DFT results

At the DFT (LDA) level, CoPd<sub>3</sub> (R-3m, #166) (at 5 GPa) shows a volume of 13.0 Å³ per atom.